Simulation summary

Within BKS (force field), high quartz (silica) (+1% biaxial strain in the (0001) plane) is found to have an energy relative to the unstrained cell of 1.336 meV/atom and a mean in-plane stress, positive in tension of 1.548 GPa.
Within DFT-PBEsol, trigonal SrCd₂As₂ in P-3m1, #164 (+2.4% biaxial strain in the (0001) plane) is found to have an energy relative to the unstrained cell of 9.525 meV/atom and a mean in-plane stress, positive in tension of 2.565 GPa.
LiNiO2 in C2/m (+4.5% biaxial strain in the (100) plane) was studied in MACE-MPA-0 (machine-learned potential), where its energy relative to the unstrained cell equals 20.46 meV/atom and its mean in-plane stress, positive in tension equals 6.384 GPa.
Within DFT-PBEsol, a free-standing 2D crystal of TeMoO₆ (+4.5% biaxial strain in its plane) is found to have an energy relative to the unstrained cell of 28.96 meV/atom and a mean in-plane stress, positive in tension of 5.107 N/m.
Within DFT-r2SCAN, tetragonal ordered SrHf₀.₅Zr₀.₅O₃ in I4/m, #87 (+1.6% biaxial strain in the (001) plane) is found to have an energy relative to the unstrained cell of 6.545 meV/atom and a mean in-plane stress, positive in tension of 4.644 GPa.
rhombohedral CoNi₃Si₈ in R-3m, #166 (+0.5% biaxial strain in the (0001) plane) was studied in PET-MAD-S 1.6 (machine-learned potential), where its energy relative to the unstrained cell equals 0.636 meV/atom and its mean in-plane stress, positive in tension equals 1.611 GPa.
Within MACE-MPA-0 (machine-learned potential), orthorhombic Ba₃Ti₂SnO₉ in Cmmm, #65 (-3% biaxial strain in the (001) plane) is found to have an energy relative to the unstrained cell of 25.24 meV/atom and a mean in-plane stress, positive in tension of -10.67 GPa.
orthorhombic Mn₂IrCu in Pmmm, #47 (+2.4% uniaxial strain along [100], other dimensions held) was studied in PET-OMat-S (machine-learned potential), where its energy relative to the unstrained cell equals 5.116 meV/atom and its uniaxial stress, positive in tension equals 5.058 GPa.
Within DFT (LDA), LiNbO3-type lithium tantalate (+1% uniaxial strain along [11-20], other dimensions held) is found to have an energy relative to the unstrained cell of 0.765 meV/atom and a uniaxial stress, positive in tension of 2.419 GPa.
monoclinic Ni₂Cu₃Al in Pm, #6 (+1.2% biaxial strain in the (001) plane) was studied in PET-OMat-S (machine-learned potential), where its energy relative to the unstrained cell equals 3.001 meV/atom and its mean in-plane stress, positive in tension equals 3.285 GPa.
monoclinic Ti₂IrNiSi₂ in P2₁/m, #11 (+0.75% uniaxial strain along [001]) was studied in PET-OMat-S (machine-learned potential), where its energy relative to the unstrained cell equals 0.491 meV/atom and its uniaxial stress, positive in tension equals 1.550 GPa.
Within DFT (LDA), a free-standing 2D crystal of Sb₂Se₂Te (+3% biaxial strain in its plane) (remark: doubtful) is found to have an energy relative to the unstrained cell of 12.69 meV/atom.
Within MEAM (force field), monoclinic CrFe₄ in C2/m, #12 (+1.2% uniaxial strain along [001]) is found to have an energy relative to the unstrained cell of 1.444 meV/atom and a uniaxial stress, positive in tension of 3.222 GPa.
Within GFN1-xTB (tight binding), tetragonal ordered Sn₀.₅Ge₀.₂₅Si₀.₂₅ in P-4m2, #115 (-1% biaxial strain in the (001) plane) is found to have an energy relative to the unstrained cell of 1.239 meV/atom and a mean in-plane stress, positive in tension of -0.708 GPa.
Within DFT-PBE, NaLaTi2O6 in I-42m (+1.2% biaxial strain in the (100) plane) is found to have an energy relative to the unstrained cell of 3.177 meV/atom and a mean in-plane stress, positive in tension of 3.812 GPa.
Within PET-OMat-S (machine-learned potential), arsenopyrite (iron arsenic sulfide) (-3% biaxial strain in the (100) plane, other dimensions held) is found to have an energy relative to the unstrained cell of 37.16 meV/atom and a mean in-plane stress, positive in tension of -14.75 GPa.
cubic cesium hexafluoroaluminate (+1% uniaxial strain along [111]) was studied in DFT-PBE, where its energy relative to the unstrained cell equals -0.066 meV/atom and its uniaxial stress, positive in tension equals 0.075 GPa.
Within PET-OMAD-S (machine-learned potential), rhombohedral Lu₂ScAlO₆ in R-3, #148 (+1.5% shear strain between [1-100] and [0001]) is found to have an energy relative to the unstrained cell of 0.401 meV/atom and a shear stress of 0.788 GPa.
Within DFT-PBEsol, orthorhombic ordered Hf₀.₅Zr₀.₅O₂ in Pmmn, #59 (+2% uniaxial strain along [010]) is found to have an energy relative to the unstrained cell of 3.360 meV/atom and a uniaxial stress, positive in tension of 4.765 GPa.
SiGe in Pmm2 (+3% biaxial strain in the (001) plane, other dimensions held) was studied in PET-MAD-S 1.6 (machine-learned potential), where its energy relative to the unstrained cell equals 20.03 meV/atom and its mean in-plane stress, positive in tension equals 4.692 GPa.
orthorhombic BaMgTe₂O₇ in Ama2, #40 (-1.5% uniaxial strain along [100]) was studied in DFT-r2SCAN, where its energy relative to the unstrained cell equals 2.111 meV/atom and its uniaxial stress, positive in tension equals -3.069 GPa.
orthorhombic FeCoPdNi in Pmmm, #47 (+3% uniaxial strain along [010]) was studied in SevenNet-l3i5 (machine-learned potential), where its energy relative to the unstrained cell equals 3.779 meV/atom and its uniaxial stress, positive in tension equals 3.317 GPa.
cubic Fe₃PdN in Pm-3m, #221 (-2.4% biaxial strain in the (001) plane) was studied in DFT-PBE (remark: doubtful), where its energy relative to the unstrained cell equals 15.35 meV/atom.
monoclinic Be₃Zn₃S₄Se₂ in Cm, #8 (-0.5% uniaxial strain along [001]) was studied in PET-OMAD-S (machine-learned potential), where its energy relative to the unstrained cell equals 0.155 meV/atom and its uniaxial stress, positive in tension equals -0.571 GPa.